We ran DFT (PBEsol) on vanadium at the Ta position in ordered Ta0.5Nb0.5C (R-3m) (1 in 7) and found that its density of states within about 0.4 eV of the Fermi energy is 0.351 states/eV per atom.